With r2SCAN+rVV10, we obtain for one Ag atom on a free-standing trigonal-prismatic (1H) WS2 monolayer lacking one S atom in the upper face and the S atom directly beneath it (transition-state structure for through-plane migration across the sheet) a distance from the sheet's mid-plane of 0.00 Å, a Bader charge of Ag of -0.36 e, a Hirshfeld moment of Ag of 0.11 μB, a net spin moment of 1 μB, a shortest Ag-W distance of 2.49 Å and a deformation energy of the sheet of 6.04 eV. Calculations on a single titanium atom on free-standing graphene with a V2(555-777) defect (adatom at its binding site) with r2SCAN+rVV10 (remark: this method missed its lab check) yield a distance from the sheet's mid-plane of 1.51 Å. With r2SCAN+rVV10, we obtain for one Cd atom on free-standing monolayer 1H-WS2 with one W vacancy (where it lands) (remark: this method missed its lab check) a distance from the sheet's mid-plane of 0.00 Å. With r2SCAN+rVV10, we obtain for single Li atom on freestanding pristine monolayer 1T-ZrS2 (transition-state structure for through-plane migration across the sheet) a distance from the sheet's mid-plane of 0.01 Å, a Bader charge of Li of 0.84 e, a shortest Li-S distance of 2.17 Å, a shortest Li-Zr distance of 2.41 Å and a deformation energy of the sheet of 2.20 eV. With r2SCAN+rVV10, we obtain for a lone K atom on free-standing graphene with a N–O alternately co-doped double vacancy (4 rim atoms substituted) (transition-state structure for through-plane migration across the sheet) (remark: the top is a crossing of two electronic states) a distance from the sheet's mid-plane of 0.00 Å, a Bader charge of K of 0.82 e, a Hirshfeld moment of K of 0.00 μB, a net spin moment of 0 μB, a shortest K-N distance of 2.23 Å and a shortest K-O distance of 2.27 Å. Calculations on one Pd atom on free-standing graphene with a six-atom hole (one ring) whose 6 rim atoms are replaced by N (where it lands) with r2SCAN+rVV10 (remark: this method missed its lab check) yield a distance from the sheet's mid-plane of 0.00 Å. Calculations on a single Na atom on unsupported monolayer hexagonal BN with one B vacancy at 6% equibiaxial tensile strain (adatom at its binding site) with r2SCAN+rVV10 (remark: this method missed its lab check) yield a distance from the sheet's mid-plane of 1.55 Å. Calculations on Au adatom on free-standing 1H-TaS2 monolayer with a Ta monovacancy (transition-state structure for through-plane migration across the sheet) with rev-vdW-DF2 yield a distance from the sheet's mid-plane of 1.03 Å, a Bader charge of Au of 0.05 e, a Hirshfeld moment of Au of 0.00 μB, a net spin moment of 0 μB, a shortest Au-S distance of 2.36 Å and a shortest Au-Ta distance of 2.96 Å. With r2SCAN+rVV10, we obtain for one Y atom on free-standing monolayer 1T-TiS2 with two S vacancies, one in each face and as close as they can be (at the transition state for passing through) a distance from the sheet's mid-plane of 1.08 Å, a Bader charge of Y of 1.95 e, a Hirshfeld moment of Y of 0.01 μB, a net spin moment of 2.99 μB, a shortest Y-S distance of 2.58 Å and a shortest Y-Ti distance of 3.26 Å. Calculations on one Sn atom on free-standing pristine monolayer 1T-HfS2 (where it lands) with r2SCAN+rVV10 (remark: this method missed its lab check) yield a distance from the sheet's mid-plane of 3.25 Å. Calculations on one iron atom on an unsupported, defect-free monolayer of 1H-WSe2 (adatom at its binding site) with r2SCAN+rVV10 (remark: this method missed its lab check) yield a distance from the sheet's mid-plane of 2.60 Å. With r2SCAN+rVV10, we obtain for single Mo atom on free-standing ML 1H-WS2 with a pair of nearest-neighbour vacant S columns (adatom at its binding site) (remark: this method missed its lab check) a distance from the sheet's mid-plane of 1.49 Å. Calculations on one Cr atom on free-standing pristine monolayer 1H-MoTe2 (where it lands) with r2SCAN+rVV10 (remark: this method missed its lab check) yield a distance from the sheet's mid-plane of 3.53 Å. With r2SCAN+rVV10, we obtain for Sn/h-BN (one Sn atom, pristine unsupported monolayer) (transition-state structure for through-plane migration across the sheet) a distance from the sheet's mid-plane of 0.82 Å, a Bader charge of Sn of 1.22 e, a Hirshfeld moment of Sn of 0.00 μB, a net spin moment of 0 μB, a shortest Sn-N distance of 2.00 Å and a shortest Sn-B distance of 2.10 Å. Calculations on single Cd atom on free-standing graphene with a six-atom vacancy (one ring removed) whose 6 edge atoms are substituted by O (transition-state structure for through-plane migration across the sheet) with r2SCAN+rVV10 yield a distance from the sheet's mid-plane of 0.00 Å, a Bader charge of Cd of 0.17 e, a Hirshfeld moment of Cd of 0.00 μB, a net spin moment of 0 μB, a shortest Cd-O distance of 2.84 Å and a deformation energy of the sheet of 0.02 eV. With r2SCAN+rVV10, we obtain for Ta/h-BN (one Ta atom, pristine unsupported monolayer) (adatom at its binding site) (remark: this method missed its lab check) a distance from the sheet's mid-plane of 2.29 Å.